chalcopyrite CdSnP2 [I-42d] by PBE0 → lattice constant a 5.927 Å, lattice constant c 11.573 Å; vs measured: a = 5.9 Å